Computed values

At the r2SCAN+rVV10 level, SrB2O4 (#60) shows a density of 3.41 g/cm³, an energy above competing phases of 26 meV/atom and a cohesive energy of 6.66 eV/atom.
At the r2SCAN level, Ni5LaH7 (#36) (remark: the magnetic order is undecided) shows a largest atomic moment of 0.28 μB, a magnetisation of 0.09 T, a size of the spin polarisation at Fermi level of 15 % and a lead of parallel spins over the best other order of 1.5 meV per magnetic atom.